DFT results

At the HSE level, an ultrathin sheet of PtSnS2Se2 (+2.4% biaxial strain in its plane) (remark: doubtful: the k-points may have missed a band edge, or a crossing of bands) shows a computed E_gap of 1.67 eV.
At the GGA-PBEsol level, monoclinic In2NP in Cm shows a computed E_gap of 0.00 eV.
According to GGA-PBE, orthorhombic NbTi in Cmmm (+3% biaxial strain in the (010) plane) has a computed E_gap of 0.00 eV.
According to vdW-DF-cx, rhombohedral NiCoRu2Si8 in R3m has a computed E_gap of 0.00 eV.
According to revPBE, orthorhombic Ti3ZrO8 in C222 (-3% uniaxial strain along [001]) has a computed E_gap of 2.40 eV.
At the r²SCAN level, trigonal ZnCdS2 in P3m1 shows a computed E_gap of 1.83 eV.
According to optB86b-vdW, tetragonal In5AsSb4 in P4/mmm has a computed E_gap of 0.00 eV.
According to GGA-PBE, orthorhombic Sn3HfO8 in Cmmm (-1.5% biaxial strain in the (001) plane, other dimensions held) has a computed E_gap of 1.90 eV.